Calculated properties

ScAl<sub>5</sub>As<sub>5</sub>Se (P1); HISS; calculated band gap: 0.00 eV
MgIr<sub>4</sub> (I4/m); HSE06; calculated band gap: 0.00 eV
BaTiPt (100) surface (P4/nmm), film thickness 11.3 Å; r2SCAN+SOC; calculated band gap: 0.00 eV
Hf<sub>2</sub>GaN (10-10) surface (P6<sub>3</sub>/mmc), film thickness 11.0 Å; r2SCAN+SOC; calculated band gap: 0.00 eV